Calculated properties

crystal & space group & system & theory & remark & result & lab value \\
\hline
In3PAs2 & Imm2, orthorhombic & - & PBE & - & bulk modulus K 52 GPa & - \\
ZrPbO3 & Pnma, orthorhombic & - & PBE & - & volumetric mass density 7.981 g cm⁻³; mean distance to the closest neighbouring atom 2.211 Å; lattice parameter a 5.899 Å; b lattice parameter 8.319 Å; lattice constant c 5.875 Å; minimum nearest-neighbour distance for Pb 2.571 Å & ZrPbO3 (Pbam): density = 8.3 g/cm³ \\
TiSi2C3 & P3m1 & - & vdW-DF2 & - & average DOS within approximately ±0.2 eV of the Fermi level 0.375 states/eV per atom & - \\
ZnMg2O3 & I4/mmm, tetragonal & +1.6% [100] uniaxial strain & GW (G₀W₀@PBE) & - & theoretical smallest direct gap 5.210 eV & - \\
Si5O6 & P2_1/c, monoclinic & - & rev-vdW-DF2 & - & volumetric mass density 3.461 g cm⁻³; mean distance to the closest neighbouring atom 1.759 Å; lattice parameter a 10.75 Å; b lattice parameter 4.117 Å; lattice constant c 5.173 Å; lattice angle β of the conventional cell 97.63 deg & - \\
NiCaOS & Pmmm, orthorhombic & - & PBE & - & ΔE_f -1.21 eV atom⁻¹ & - \\
WMoS2Te2 & - & isolated sheet & PBE+rVV10L & doubtful & VBM depth below vacuum 4.46 eV & - \\
NbLaBa2O6 & Fm-3m, cubic & in the Ba2LuNbO6 lattice & MACE-MPA-0 (machine-learned potential) & - & arithmetic mean of the Voigt and Reuss shear moduli 65.74 GPa; Young's modulus E in the Hill approximation 177.9 GPa; C11 371.7 GPa; C12 116.9 GPa; C44 40.81 GPa; isotropic Poisson ratio (VRH) 0.353 & - \\
Al4GaInN6 & Cm, monoclinic & +0.8% biaxial strain parallel to (100) & PBEsol & - & lattice parameter a 11.65 Å; b lattice parameter 3.211 Å; lattice constant c 7.624 Å; volumetric mass density 4.542 g cm⁻³; mean distance to the closest neighbouring atom 1.919 Å; shortest In–neighbor distance in the first coordination shell 2.100 Å & - \\
2H-Au & - & +0.5% biaxial strain parallel to (11-20) & r2SCAN+D4 & doubtful & average DOS within approximately ±0.2 eV of the Fermi level 0.287 states/eV per atom & - \\
NbTaTiC3 & I4mm, tetragonal & +0.5% [110] uniaxial strain & r2SCAN & - & average DOS within approximately ±0.2 eV of the Fermi level 0.316 states/eV per atom; E_strained − E_unstrained 0.491 meV per atom; σ (uniaxial, tension positive) 3.117 GPa & - \\
BAs & P6_3/mmc, hexagonal & - & rev-vdW-DF2 & - & volumetric mass density 3.892 g cm⁻³; mean distance to the closest neighbouring atom 1.956 Å; lattice parameter a 3.388 Å; lattice constant c 7.358 Å; average of the 3 shortest interatomic distances from the As site 1.956 Å & BAs (F-43m): density = 5.22 g/cm³ \\